Computed values

Ge(100)-(2×1), with one Br on each dimer atom, etch step (*Ge)GeBr3 + HBr(g) → *GeH + GeBr4(g) (HBr breaking the last Ge-Ge back bond; once the site has reacted with 2 Br2), 1.28 nm² cell by r2SCAN+rVV10 (remark: this method missed its lab check on barriers; a barrierless path may exist; a higher saddle may lie on the way; includes the strain of a crowded layer; may include the relief of strain in an etched pit; other bonds change too; the saddle covers only a later part of the step; the saddle covers only part of the step) -> ΔE‡_rev (adsorbed products → TS) 2.21 eV
the reaction Ti(CH3)Cl3* + AlCl3* → Ti(CH3)Cl2* + AlCl4* on Al-terminated Al3Ti(110) by rev-vdW-DF2 (remark: this method missed its lab check; further bonds break past the saddle) -> E$_{a}$ relative to separately adsorbed reactants 0.83 eV
rutile SnO2 (space group P42/mnm), Cr on Sn's site, net spin 2 μB at charge +2 and 1 μB at charge +1 by DD-r2SCAN (remark: the spin is unsure; from an extrapolated curve; such barriers missed their lab check, and real ones can be far lower) -> classical electron capture barrier at charge +2 from the configuration coordinate diagram 0.66 eV
Ru (space group P6$_{3}$/mmc, #194), decohesion at a (0001) layer of molybdenum atoms substituting for ruthenium, 3.95 Mo per nm² or 1 per 4 primitive cells of the plane, neutral cell, cut between atomic planes 2.13 Å apart by r2SCAN -> cleavage stress σ at an opening of 2.2 Å (unrelaxed) 7.93 GPa
(10-10) surface of AlN with one NH$_{2}$ group bonded to each outermost aluminum and one hydrogen atom to each outermost nitrogen, band of the wag of NH2 bonded to Al (mixed with the rock of NH2 bonded to Al; the higher in wavenumber of 2 such; 3 modes per cell) at the reacting site after the step N-H* + MoO2Cl2 → N-MoO2Cl* + HCl, 0.9 nm² cell by PBEsol (remark: the product may have lower forms) -> harmonic freq. (intensity-weighted avg.) 679 1/cm
bare a-Al$_{2}$O$_{3}$, etch step Cl2(g) → Cl (on 1 Al) + Cl (on 1 O), with the surface's Al-O formed (Cl2 breaking its Cl-Cl bond), 1.11 nm² cell by transition-state theory on RPBE//r2SCAN+rVV10 (remark: not checked against measurements; one patch of a glass that a learned potential made) -> log10 of the rate of passage through the TS in s⁻¹ per free site from the gas-phase reactant at 1 Torr and 25 °C -9.7, log10 of the rate of passage through the TS in s⁻¹ per free site from the gas-phase reactant at 1 Torr and 250 °C -4.7, log10 of the rate of passage through the TS in s⁻¹ per free site from the gas-phase reactant at 1 Torr and 600 °C -1.9, log10 of the rate constant in s⁻¹ for reaction from the adsorbed state at 25 °C -3.8, log10 of the rate constant in s⁻¹ for reaction from the adsorbed state at 250 °C 3.1, log10 of the rate constant in s⁻¹ for reaction from the adsorbed state at 600 °C 6.8
zinc-blende ZnSe (space group F-43m, #216), Cr$_\text{Zn}$ defect, net spin 3 μB at charge +1 and 4 μB at charge 0 by r2SCAN (remark: from an extrapolated curve; such barriers missed their lab check, and real ones can be far lower) -> classical electron capture barrier at charge +1 from the configuration coordinate diagram 1.04 eV, classical activation energy for hole capture at charge 0, from the CC diagram 0.06 eV
a-SiO$_{2}$ with 4.1 F atoms/nm², etch step (*O)2SiF2 + HF(g) + HF(g) → (*O)SiF3 + *OH + HF(g) (HF breaking the Si-O back bond, with a second HF as the proton's relay; once the site has reacted with 1 HF), at the Si that starts bonded to F at 1.56, F at 1.57, O at 1.60 and O at 1.60 Å, whose 1.60 Å bond breaks, 1.45 nm² cell by r2SCAN+rVV10 (remark: this method missed its lab check on barriers; a higher saddle may lie on the way; one patch of a glass that a learned potential made; one site of one small amorphous model; the surface is metastable, as it has a lower form) -> activation energy from the adsorbed state 0.87 eV, ΔE$_{TS}$ vs. isolated reactants -0.13 eV, ΔE‡_rev (adsorbed products → TS) 1.02 eV
GeH$_{4}$ bound to hydroxylated bixbyite-phase In$_{2}$O$_{3}$(111), areal density of bridging OH 3.4/nm², coverage 0.56 per nm², intact by r2SCAN+rVV10 -> Q$_{Bader}$(adsorbate), net 0.02 e, adsorption-induced change in vacuum level, ΔE$_{vac}$ -0.11 eV
Si(110) with a full monolayer of atomic H in atop positions, ordered monolayer of the alkene C14H28 (Si-H* + R-CH=CH2 → Si-CH2CH2R*, R = dodecyl) by optB88-vdW on rev-vdW-DF2 geometries (remark: this kind of calculation missed its lab check) -> packing density with the lower energy per molecule (3.19 vs. 4.79) 4.79 molecules/nm²
Bi on Ta's site in amorphous Ru37Ta37N26, mean over sites by PBEsol on r2SCAN geometries (remark: not checked against measurements; a learned potential made the glass; only 2 sites gave a value) -> substitutional formation energy referenced to bulk Bi and bulk Ta 3.17 eV
fluorinated monoclinic HfO$_{2}$(-111) surface (18.3 F/nm²), F atom (bonded to W; F-W 1.83 Å; one of 4 alike) of intact adsorbed WF6, coverage 0.76 per nm² by r2SCAN on r2SCAN+rVV10 geometries (remark: the surface is metastable, as it has a lower form; a bond of the surface opens) -> initial-state Bader charge of F (no core hole) -0.55 e, net Bader charge of the core-ionized fluorine atom, core-hole charge included 0.07 e, adsorbate Bader electron gain in the core-hole state (overstates charge transfer) 0.05, CLS_max − CLS_min for F 1s over like atoms (initial state) 0.07 eV
amorphous gallium zinc oxide with an atomic Ga:Zn ratio of 1:2, Ga atom (bonded to 4 O at 1.82 to 1.85 Å), defect-free, quenched sample 6 by r2SCAN with semicore states (remark: such values missed their lab check; a learned potential made the glass; the sign means little, as η is near 1) -> NQCC C_Q for Ga-71 11.8 MHz
clean Mo(110), one impact of a neutral 25 eV He atom, incident along the normal, aimed at a point 0.1 Å from the highest Mo atom, on a line that passes 0.10 Å from Mo at the top and 1.47 Å from Mo 2.1 Å below the top, slab at 0 K, depths below the host's highest atom, negative above it by r2SCAN molecular dynamics (remark: one trajectory, not a mean) -> kinetic energy of the substrate at t = 0.4 fs 0.00 eV, kinetic energy of the substrate at t = 2.2 fs 0.00 eV, kinetic energy of the substrate at t = 4.1 fs 0.00 eV, kinetic energy of the substrate at t = 6 fs 0.00 eV, kinetic energy of the substrate at t = 8.5 fs 1.08 eV, kinetic energy of the substrate at t = 9.6 fs 2.77 eV
bilayer of a-HfO$_{2}$ on top of a-InGaZnO$_{4}$, O atom (bonded to 1 H at 0.96 Å, 1 In at 2.23 Å and 2 Hf at 2.42 to 2.43 Å; bonded to the added H; 0.6 Å into the amorphous InGaZnO4 from the interface) at interstitial H (charge +1; 1.0 Å into the amorphous InGaZnO4 from the interface) in a stack by HSE06 (remark: one small model of the interface) -> ground-state intrinsic atomic orbital charge q$_{IAO}$ of O -0.79 e
CH$_{2}$CCH adsorbed on the Pt (111) facet by r2SCAN+rVV10//rev-vdW-DF2 (remark: the same calculation in rev-vdW-DF2 missed its lab check) -> formation energy ΔE$_{f}$ with respect to gaseous CH$_{4}$ and H$_{2}$ 2.88 eV